Calculated properties

DFT-r2SCAN gives delafossite AgAlO2 (space group R-3m) a thermal pressure at 300 K (a) of 3.8 MPa/K, a thermal pressure at 300 K (b) of 3.8 MPa/K and a thermal pressure at 300 K (c) of 3.1 MPa/K.